Computed values

Formula	Space group	System	expt.	Functional	Remark	Result
C₁₀H₁₀F₆ClN₂P	C2/m, No. 12	-	-	r²SCAN+rVV10+SOC	doubtful	hole mass (harmonic mean over directions) 6.184 m_e
In₅As₂P₂Sb	P1, No. 1	P1 order with 56% unlike pairs	-	MACE-MPA-0 (machine-learned potential)	-	formation energy -0.21 eV/atom
La₄Bi₃Te	P2/c, No. 13	+1% biaxial strain in the (100) plane	-	PBEsol	-	volume 34.9 Å³/atom
Co2AgAl3	P3m1	-	-	SevenNet-0 (machine-learned potential)	without LO-TO splitting	highest zone-center phonon 371 cm-1
B₄N₃P	Amm2, No. 38	-	-	PBEsol	-	shear modulus (Hill average) 254.3 GPa; Young's modulus (Hill average) 587.4 GPa; Poisson's ratio (Hill average) 0.155; Vickers hardness (empirical estimate) 38.39 GPa; longitudinal speed of sound in a polycrystal 13.72 km/s
Zr3Ru2Pt	P4/mmm	-	-	r²SCAN	-	volume 17.8 Å³/atom
ScBiS3	R3c	-1% biaxial strain in the (0001) plane	-	r²SCAN	-	electron effective mass 0.70 m_e
ZrTa₂C₃	I4/mmm, No. 139	+1.2% uniaxial strain along [100]	-	r²SCAN	-	density of states within about 0.2 eV of the Fermi level 0.289 states/eV per atom; energy relative to the unstrained cell 2.513 meV/atom; uniaxial stress, positive in tension 5.490 GPa
Ti₃Co₅Al₂	P4/mmm, No. 123	-1.2% biaxial strain in the (001) plane	-	PBEsol	-	energy relative to the unstrained cell 2.830 meV/atom; mean in-plane stress, positive in tension -2.482 GPa
GaSCl	P21/m	-	-	PBEsol+D3(BJ)	-	calculated band gap 2.77 eV
Na₆Si₂O₇	P2/c, No. 13	-	-	HSE06	-	calculated smallest direct gap 5.128 eV
rock-salt BaO	-	+3% shear strain between [001] and [110]	unstrained BaO (Fm-3m): band gap = 4.2 eV (single crystal)	PBEsol	-	calculated band gap 1.88 eV
Pb₄Cu₄TeSSe₄	P-1, No. 2	-1.2% biaxial strain in the (100) plane	-	MACE-MPA-0 (machine-learned potential)	-	energy relative to the unstrained cell 0.835 meV/atom; mean in-plane stress, positive in tension -0.460 GPa
Sr3In2O5Te	P4/mmm	-	-	HSE06	-	density 5.823 g/cm³; mean distance to the nearest neighbour 2.385 Å; lattice constant a 4.188 Å; lattice constant c 11.38 Å; mean distance from the In site to its 5 nearest neighbours 2.101 Å
In₃PAsSb	P3m1, No. 156	-	-	PBEsol+D3(BJ)	doubtful: it includes the strain energy of another functional's geometry	formation energy -0.04 eV/atom
RuCo4Ni3	Pmm2	-	-	PBEsol	-	volume 10.8 Å³/atom
SbNi₈CuSn₂	P3m1, No. 156	-	-	HSE06	doubtful: it includes the strain energy of another functional's geometry	formation energy -0.13 eV/atom
CsMnVCl6	P312	-	-	PBEsol	-	magnetic moment 0.78 μB/atom
MgAl₂Nb₆C₃	Cc, No. 9	-	-	MS-PBEl	doubtful: it includes the strain energy of another functional's geometry	formation energy -0.47 eV/atom
ScMn₂Ge₄	I4/mmm, No. 139	-	-	r²SCAN+rVV10	-	magnetic moment 0.97 μB/atom
Au₇Ni₃	C2/m, No. 12	-	-	N12	-	formation energy 0.06 eV/atom
Cr₂Se₃	P-31c, No. 163	+1% biaxial strain in the (0001) plane	-	PBEsol+DMFT	-	largest lasting moment of a d shell in the paramagnet 3.282 μB; largest instantaneous moment of a d shell 3.510 μB
SnC₂N₂Se₂	P-1, No. 2	-	-	r²SCAN+rVV10	-	longest distance from Sn to its first shell of neighbours 2.281 Å
CSe₂	P-3m1, No. 164	-	-	r²SCAN+rVV10	-	density of states within about 0.2 eV of the Fermi level 0.569 states/eV per atom; mean Fermi velocity 6.227 10⁵ m/s; energy relative to the Cmce structure 767.3 meV/atom